DFT results

Calculations on the C_B-C_N associate in cubic BN (space group No. 216) (charge +1, spin 1/2, about Cs symmetry, nucleus: N with 4 B at 1.54 to 1.59 Å, 2.59 Å from the atom with the most spin, mean of 2 alike) with hybrid DFT (HSE06) yield a ¹⁴N HFC principal value Aii (lowest in magnitude) of 0.52 MHz, a ¹⁴N A-tensor eigenvalue of intermediate magnitude of 0.58 MHz, a largest-magnitude principal component of the nitrogen-14 hyperfine interaction of 10.7 MHz and a core spin-polarisation contribution to the ¹⁴N Fermi contact term of -3.19 MHz.
Calculations on the Hf_Al-Hf_Al associate in wurtzite AlN (charge +1, spin 1/2, about Cs symmetry, nucleus: N with 2 Al at 1.85 to 1.87 Å and 2 Hf at 2.05 Å, 2.05 Å from the atom with the most spin) with hybrid DFT (HSE06) yield a ¹⁴N HFC principal value Aii (lowest in magnitude) of -1.71 MHz, a ¹⁴N A-tensor eigenvalue of intermediate magnitude of -1.73 MHz, a largest-magnitude principal component of the nitrogen-14 hyperfine interaction of 5.91 MHz and a core spin-polarisation contribution to the ¹⁴N Fermi contact term of -1.43 MHz.